dimerized Ge(100)-(2×1) with one OH at the same end of every dimer in the row and one H at the opposite end, etch step (*Ge)2(*GeH)Ge(OH) + HF(g) → (*Ge)(*GeH)GeF(OH) + *GeH (HF breaking the Ge-Ge back bond), Ge with initial-state bonds to O at 1.80 Å and to Ge at 2.44, 2.45 and 2.52 Å, 2.44 Å bond cleaving, in a 1.28 nm² cell by r²SCAN+rVV10 → Ge-F distance at the transition state (a bond that the reaction forms) 2.13 Å, Ge-H distance at the transition state (a bond that the reaction forms) 1.94 Å, scissile F–H bond length in the transition structure 1.05 Å, TS bond distance of the Ge–Ge bond cleaved in the reaction 3.22 Å